Computed values

r2SCAN+rVV10 run on Cu (111), bare, RuO4 adsorbed on a full inhibitor layer of pyridine (bound by pyridine → C5H4N* + ½ H2; 4.7 per nm²), less one molecule per cell,, 1.48 nm² supercell finished: d(O_ads–Cu_surf), shortest = 1.92 Å, Ru height of the precursor above the pristine layer's top heavy atom = -1.7 Å, Bader charge of the adsorbate = -1.81 e